vdW-DF-cx gives BaAuBi (space group F-43m) a net magnetic moment μ of 0.0 Bohr magnetons per atom.

r²SCAN+rVV10 gives orthorhombic HfLaSe5Y (space group Cmc21, orthorhombic) a net magnetic moment μ of 0.0 Bohr magnetons per atom.

r²SCAN+rVV10 predicts that monoclinic GeSSe3 (space group P21, monoclinic) has a net magnetic moment μ of 0.0 Bohr magnetons per atom.

r²SCAN+U gives Sr3NiO5 (space group I4/mmm) a net magnetic moment μ of 0.0 Bohr magnetons per atom.

r²SCAN predicts that rhombohedral Mn4N3 (space group R-3m, rhombohedral) has a net magnetic moment μ of 0.0 Bohr magnetons per atom.

r²SCAN predicts that ReCoCu2AuGe (space group P4/nmm) (remark: the magnetic order is undecided) has a net magnetic moment μ of 0.2 Bohr magnetons per atom.

GGA-PBEsol gives orthorhombic Al6MnNi4 (space group Immm, orthorhombic) a net magnetic moment μ of 0.0 Bohr magnetons per atom.

r²SCAN+rVV10 gives BiSc3Te6 (space group C2/m) a net magnetic moment μ of 0.0 Bohr magnetons per atom.

r²SCAN+rVV10 gives hexagonal Se5SnW (space group P63mc, hexagonal) a net magnetic moment μ of 0.0 Bohr magnetons per atom.

r²SCAN gives tetragonal ordered Ta0.5Nb0.5Ir3 (space group P4/mmm, tetragonal) a net magnetic moment μ of 0.0 Bohr magnetons per atom.

r²SCAN predicts that monoclinic Ag5GeO7V (space group P21, monoclinic) has a net magnetic moment μ of 0.0 Bohr magnetons per atom.

r²SCAN+U gives trigonal Cr2Mo4O9 (space group P-3c1, trigonal) a net magnetic moment μ of 0.0 Bohr magnetons per atom.

r²SCAN+rVV10 gives trigonal CrCu4Se5 (space group P-3m1, trigonal) (remark: the magnetic order is undecided) a net magnetic moment μ of 0.3 Bohr magnetons per atom.

r²SCAN predicts that tetragonal GaMgMn2 (space group I4/mmm, tetragonal) has a net magnetic moment μ of 0.0 Bohr magnetons per atom.

r²SCAN gives tetragonal GeO3Zn2 (space group P4/nmm, tetragonal) a net magnetic moment μ of 0.0 Bohr magnetons per atom.

r²SCAN gives monoclinic Al3C2N (space group P2/m, monoclinic) a net magnetic moment μ of 0.0 Bohr magnetons per atom.

r²SCAN+rVV10 predicts that rhombohedral Bi2InTe3 (space group R-3m, rhombohedral) has a net magnetic moment μ of 0.0 Bohr magnetons per atom.

r²SCAN+rVV10 gives orthorhombic Cu2O6SeTi (space group Pbcm, orthorhombic) a net magnetic moment μ of 0.0 Bohr magnetons per atom.

r²SCAN+U gives NaMnO2 (space group P21/c) a net magnetic moment μ of 0.0 Bohr magnetons per atom.

r²SCAN gives tetragonal Co2IrSb (space group I-4m2, tetragonal) a net magnetic moment μ of 0.6 Bohr magnetons per atom.

r²SCAN+U predicts that rhombohedral manganese(III) fluoride (space group R-3, rhombohedral) has a net magnetic moment μ of 1.0 Bohr magnetons per atom.

r²SCAN+rVV10 predicts that Sc3Se3S (space group C2/c) has a net magnetic moment μ of 0.0 Bohr magnetons per atom.

r²SCAN gives tetragonal MoNZr (space group P4/mmm, tetragonal) a net magnetic moment μ of 0.0 Bohr magnetons per atom.

r²SCAN gives orthorhombic GeMgN5Sc3 (space group Cmc21, orthorhombic) a net magnetic moment μ of 0.0 Bohr magnetons per atom.